Calculated properties

formula & symmetry & case & method & remark & result \\
\hline
monoclinic Ti2Mo2C3 & C2/m, no. 12 & - & DFT-r2SCAN & metallic, and in good metals electrons carry most of the heat & ratio of bulk modulus to shear modulus 1.61; P-wave velocity VP 7.96 km s⁻¹; sound velocity vT (shear mode) 4.64 km s⁻¹; average acoustic velocity 5.14 km s⁻¹; T_Debye 679 K; κL,min 1.9 W/m-K \\
orthorhombic Ru2RhAl3 & Cmmm, no. 65 & - & DFT-r2SCAN & - & bulk elastic modulus 219 GPa \\
tetragonal CaPd4 & I4/m, no. 87 & - & DFT-r2SCAN & - & elastic constant C16 -24.1 GPa \\
Rb6H2ICl3 & C2/m & - & r2SCAN+rVV10 & - & shortest Rb–H bond length 3.06 Å; shortest Rb–Cl bond length 3.15 Å; shortest Rb–I bond length 3.46 Å \\
CsAuTe & Pmma & - & r2SCAN+rVV10 & - & formation energy -0.79 eV per atom \\
orthorhombic Sr2BiAlTe5 & Cmc21, no. 36 & - & r2SCAN+rVV10 & - & hole effective mass along the a axis 0.41 m₀; hole effective mass along the c axis 0.48 m₀; b-axis hole mass mh,b 5.2 m₀ \\
monoclinic LaPdScTe3 & P21/m, no. 11 & - & r2SCAN+rVV10 & - & elastic constant C46 -2.1 GPa \\
triclinic K2TlAuCl6 & P-1, no. 2 & - & DFT-HSE06 & - & computed minimum direct band gap 1.81 eV; computed band-gap energy (incl. SOC) 1.19 eV; computed minimum vertical band gap in the presence of SOC 1.70 eV \\
orthorhombic Au2In & Cmc21, no. 36 & - & DFT-r2SCAN & - & N(EF) including spin-orbit coupling 0.27 per eV per atom \\
orthorhombic Y3IrC4 & Immm, no. 71 & - & DFT-r2SCAN & - & product of resistivity and electron mean free path along the least favourable axis 47.3 ×10⁻¹⁶ Ω m² \\
tetragonal Nb4NiGa & P4/mcc, no. 124 & - & DFT-r2SCAN & - & average QTAIM charge of Nb 0.58 e; average QTAIM charge of Ni -1.28 e; average QTAIM charge of Ga -1.03 e \\
tetragonal Sc2RhSn & P4/mmm, no. 123 & 119Sn Mössbauer parameters & DFT-r2SCAN & - & Sn Mössbauer isomer shift with respect to CaSnO3 or SnO2 1.98 mm/s; quadrupole splitting (QS) at the Sn site 1.31 mm/s; Vzz at the Sn nucleus -15.8 ×10²¹ V/m²; quadrupole asymmetry parameter for tin 0.00 \\
cubic AuCr4S8 & F-43m, no. 216 & - & DFT-r2SCAN & - & shortest Cr–S bond length 2.35 Å; shortest Au–S bond length 2.38 Å \\
RbC2N2I3 & Pmmn & - & r2SCAN+rVV10 & - & elastic constant C44 7.6 GPa; elastic constant C55 1.6 GPa; elastic constant C66 3.1 GPa \\
monoclinic BaNiAtO6 & C2, no. 5 & - & r2SCAN+U & - & effective mass of holes in a direction inclined at 19° to [10−1] 3.9 m₀; effective mass of holes in a direction inclined at 14° to [101] 7.6 m₀; b-axis hole mass mh,b 7.8 m₀ \\
monoclinic Sc2IrGe2 & C2/m, no. 12 & - & DFT-r2SCAN & - & R(450 nm) 45 %; R(550 nm) 50 %; R(633 nm) 48 %; R(650 nm) 47 % \\